Computed values

Pd3Al intermetallic in P4/mbm by TM → D(E) averaged from about 0.4 eV below to about 0.4 eV above E_F 0.624 states/eV per atom
MnFe2Al3 intermetallic in P4/mmm, (101) facet, t_film = 5.4 Å by PBEsol+SOC → D(E) averaged from about 0.2 eV below to about 0.2 eV above E_F 1.042 states/eV per atom, highest spin moment of any atom 2.595 μ_B, largest orbital moment magnitude on any atom 0.079 μ_B